DFT results

r²SCAN+U run on InGaMo2O8 in P-3m1 finished: absolute value of the nuclear quadrupole coupling constant of gallium = 1.49 MHz, highest-frequency Ga NQR line = 0.747 MHz, Mo-site Vzz = 1.99 ×10²¹ V/m², molybdenum electric field gradient (EFG) asymmetry parameter = 0.00, absolute value of the nuclear quadrupole coupling constant of molybdenum = 1.06 MHz, highest-frequency Mo NQR line = 0.318 MHz